Computed values

| formula | space group | system | functional | remark | result |
|---|---|---|---|---|---|
| ScIn3O6 | R3 | - | PW91 | - | electron effective mass 0.26 m₀ |
| cotunnite (plumbous chloride) | #62 | under biaxial strain of +3% in the (001) plane | PET-OMat-S (machine-learned potential) | - | strain energy 5.980 meV per atom; average of the two in-plane principal stresses (tension taken as positive) 1.062 GPa |
| Nb2MoWS8 | - | sheet, +0.5% biaxial strain in its plane | GFN1-xTB (tight binding) | - | average DOS within approximately ±0.2 eV of the Fermi level 0.750 states/eV per atom; strain energy 0.567 meV per atom; average in-plane stress (tensile positive) 0.482 N/m |
| AlAs$_3$In$_2$ | #6 | - | HSE06@PBE | - | calculated VBM–CBM gap 0.97 eV |
| L10 GaMn | #123 | P = 9 GPa | PBE | without LO-TO splitting | top zone-centre optical mode 290 cm-1 |
| Al$_5$Ta$_3$ | #47 | under biaxial strain of +2% in the (001) plane | PBE | - | longest Al bond length in the first coordination shell 2.999 angstrom; strain along the (001) plane normal -1.953 % |
| Bi$_2$PbTe$_4$ | - | ultrathin sheet | PBEsol | - | electron affinity χ 4.44 eV |
| Hf$_2$O$_8$SiW | #6 | - | PBEsol | - | average of the 6 shortest interatomic distances from the W site 2.040 angstrom |